Compound  Space group  Method  Result
Al2GaPd4Mg  R-3m, #166  r2SCAN  average partial charge on magnesium by Bader partitioning 1.61 e; average partial charge on palladium by Bader partitioning -1.36 e; average partial charge on gallium by Bader partitioning 0.53 e; average partial charge on aluminum by Bader partitioning 1.66 e
H2O  Cmc21  r²SCAN+rVV10  average partial charge on hydrogen by Bader partitioning 0.64 e; average partial charge on oxygen by Bader partitioning -1.28 e
SnFeZnF6  C2, #5  r²SCAN+U  average partial charge on zinc by Bader partitioning 1.51 e; average partial charge on iron by Bader partitioning 1.59 e; average partial charge on tin by Bader partitioning 1.70 e; average partial charge on fluorine by Bader partitioning -0.80 e
GaRh6Cr5  Immm, #71  r2SCAN  average partial charge on chromium by Bader partitioning 0.85 e; average partial charge on rhodium by Bader partitioning -0.78 e; average partial charge on gallium by Bader partitioning 0.44 e
MgCa6Sr3  P2_1/m, #11  r2SCAN  average partial charge on strontium by Bader partitioning 0.80 e; average partial charge on calcium by Bader partitioning 0.07 e; average partial charge on magnesium by Bader partitioning -2.84 e
Pb2RaO2Te  P2_1/m, #11  r²SCAN+rVV10  average partial charge on radium by Bader partitioning 1.56 e; average partial charge on lead by Bader partitioning 1.01 e; average partial charge on oxygen by Bader partitioning -1.29 e; average partial charge on tellurium by Bader partitioning -1.00 e
CoYSi  Pnma, #62  r2SCAN  average partial charge on yttrium by Bader partitioning 1.59 e; average partial charge on cobalt by Bader partitioning -0.69 e; average partial charge on silicon by Bader partitioning -0.90 e
FeCo3  I4/mmm  r2SCAN  average partial charge on iron by Bader partitioning 0.26 e; average partial charge on cobalt by Bader partitioning -0.09 e
AgHfSc2  P4/mmm, #123  r2SCAN  average partial charge on scandium by Bader partitioning 1.28 e; average partial charge on hafnium by Bader partitioning -1.17 e; average partial charge on silver by Bader partitioning -1.38 e
Ga5Ag2  C2/m, #12  r2SCAN  average partial charge on silver by Bader partitioning -0.24 e; average partial charge on gallium by Bader partitioning 0.09 e
Ag4Mg2LaCa  R-3m, #166  r2SCAN  average partial charge on calcium by Bader partitioning 1.37 e; average partial charge on lanthanum by Bader partitioning 1.37 e; average partial charge on magnesium by Bader partitioning 1.35 e; average partial charge on silver by Bader partitioning -1.36 e
C12H22Se2Si2  P-1  r²SCAN+rVV10  average partial charge on silicon by Bader partitioning 2.81 e; average partial charge on carbon by Bader partitioning -0.45 e; average partial charge on hydrogen by Bader partitioning 0.04 e; average partial charge on selenium by Bader partitioning -0.51 e
Li2SeO4·H2O  P2_1, #4  r2SCAN  average partial charge on lithium by Bader partitioning 0.91 e; average partial charge on hydrogen by Bader partitioning 0.63 e; average partial charge on selenium by Bader partitioning 3.01 e; average partial charge on oxygen by Bader partitioning -1.21 e
Sr4InAl  P-1  r2SCAN  average partial charge on strontium by Bader partitioning 1.17 e; average partial charge on indium by Bader partitioning -2.74 e; average partial charge on aluminum by Bader partitioning -1.95 e
MnCrWNb  F-43m, #216  r2SCAN  average partial charge on niobium by Bader partitioning 0.83 e; average partial charge on tungsten by Bader partitioning -0.40 e; average partial charge on chromium by Bader partitioning 0.00 e; average partial charge on manganese by Bader partitioning -0.43 e
Al6RuCo5  Cmmm, #65  r2SCAN  average partial charge on cobalt by Bader partitioning -1.84 e; average partial charge on ruthenium by Bader partitioning -2.99 e; average partial charge on aluminum by Bader partitioning 2.03 e
C6H12N4O6  P2_1/c, #14  r²SCAN+rVV10  average partial charge on carbon by Bader partitioning 1.24 e; average partial charge on hydrogen by Bader partitioning 0.45 e; average partial charge on oxygen by Bader partitioning -1.26 e; average partial charge on nitrogen by Bader partitioning -1.33 e
CuNbSi2  P4/nmm, #129  r2SCAN  average partial charge on niobium by Bader partitioning 0.96 e; average partial charge on copper by Bader partitioning -0.21 e; average partial charge on silicon by Bader partitioning -0.37 e
Pd2Ni2Ti2ZrAs4  Pm, #6  r2SCAN  average partial charge on zirconium by Bader partitioning 1.60 e; average partial charge on titanium by Bader partitioning 1.46 e; average partial charge on nickel by Bader partitioning -0.12 e; average partial charge on palladium by Bader partitioning -0.46 e; average partial charge on arsenic by Bader partitioning -0.84 e
Cu2CdSiTeSe3  Cm  r2SCAN  average partial charge on copper by Bader partitioning 0.37 e; average partial charge on cadmium by Bader partitioning 0.76 e; average partial charge on silicon by Bader partitioning 1.74 e; average partial charge on tellurium by Bader partitioning -0.47 e; average partial charge on selenium by Bader partitioning -0.92 e
KAlWO5  C2/c  r2SCAN  average partial charge on potassium by Bader partitioning 0.85 e; average partial charge on aluminum by Bader partitioning 2.57 e; average partial charge on tungsten by Bader partitioning 3.22 e; average partial charge on oxygen by Bader partitioning -1.33 e
ordered Rb0.25K0.75ZnCl3  R32, #155  r²SCAN+rVV10  average partial charge on rubidium by Bader partitioning 0.90 e; average partial charge on potassium by Bader partitioning 0.87 e; average partial charge on zinc by Bader partitioning 1.16 e; average partial charge on chlorine by Bader partitioning -0.68 e
Sn2LaTe4  Cmcm, #63  r²SCAN+rVV10  average partial charge on lanthanum by Bader partitioning 1.70 e; average partial charge on tin by Bader partitioning 0.77 e; average partial charge on tellurium by Bader partitioning -0.81 e
MgCaB12  P4/mmm, #123  r2SCAN  average partial charge on calcium by Bader partitioning 1.58 e; average partial charge on magnesium by Bader partitioning 1.78 e; average partial charge on boron by Bader partitioning -0.28 e
ordered In0.75Ga0.25N  Cm, #8  r2SCAN  average partial charge on indium by Bader partitioning 1.55 e; average partial charge on gallium by Bader partitioning 1.63 e; average partial charge on nitrogen by Bader partitioning -1.57 e
Ga5Ni2Ti  I4/mmm, #139  r2SCAN  average partial charge on titanium by Bader partitioning 1.18 e; average partial charge on nickel by Bader partitioning -0.36 e; average partial charge on gallium by Bader partitioning -0.09 e
Rh9La3B2As  P-3m1, #164  r2SCAN  average partial charge on lanthanum by Bader partitioning 1.55 e; average partial charge on rhodium by Bader partitioning -0.49 e; average partial charge on boron by Bader partitioning -0.05 e; average partial charge on arsenic by Bader partitioning -0.17 e
PtY3  Cmcm, #63  r2SCAN  average partial charge on yttrium by Bader partitioning 0.98 e; average partial charge on platinum by Bader partitioning -2.93 e
ZnKSeF  P6_3mc, #186  r2SCAN  average partial charge on potassium by Bader partitioning 0.86 e; average partial charge on zinc by Bader partitioning 0.95 e; average partial charge on selenium by Bader partitioning -0.99 e; average partial charge on fluorine by Bader partitioning -0.83 e
NaBO4H4  P2_1/c, #14  r²SCAN+rVV10  average partial charge on sodium by Bader partitioning 0.89 e; average partial charge on hydrogen by Bader partitioning 0.61 e; average partial charge on boron by Bader partitioning 2.43 e; average partial charge on oxygen by Bader partitioning -1.44 e
InAs3O9  Cc, #9  r2SCAN  average partial charge on indium by Bader partitioning 2.13 e; average partial charge on arsenic by Bader partitioning 2.87 e; average partial charge on oxygen by Bader partitioning -1.19 e
LaCm4N5  I4, #79  r2SCAN  average partial charge on lanthanum by Bader partitioning 1.78 e; average QTAIM charge on Cm 1.75 e; average partial charge on nitrogen by Bader partitioning -1.76 e